According to DFT (r2SCAN), an O atom (bonded to 1 In, 1 Ga and 2 Zn at 1.84 to 2.20 Å) in InGaZnO$_{4}$ quenched into the amorphous state at 270 K ps⁻¹ (quenched, defect-free, sample ID 2) (remark: such values missed their lab check; a learned potential made the glass) has a C_Q(¹⁷O) of -3.02 MHz and a quadrupole asymmetry parameter η of 0.69.